| Compound | Space group | System | Theory | Remark | Isotropic hyperfine parameter a for ¹¹B [MHz] | ¹¹B anisotropic hyperfine constant b (A∥ = a + 2b) [MHz] | C_Q(¹¹B) [MHz] | Spin density integrated over the atom's Voronoi cell [electrons] |
|---|---|---|---|---|---|---|---|---|
| BN | #216 | B-on-N antisite, charge +3, spin 1/2, about C1 symmetry, nucleus: B with 4 N at 1.54 to 1.55 Å, 3.53 Å from the atom with the most spin | DD-PBE0 on HSE06 geometries | this charge is never the stable one | 16.8 | 4.10 | 0.65 | 0.029 |
| wurtzite AlN | - | substitutional B impurity at the Al site neighboring a substitutional Sc impurity at the Al site, charge +1, spin 1/2, about Cs symmetry, nucleus: B with 3 N at 1.48 to 1.53 Å, part of the defect, 2.77 Å from the atom with the most spin | DD-PBE0 on HSE06 geometries | - | 0.20 | 0.67 | 3.64 | 0.001 |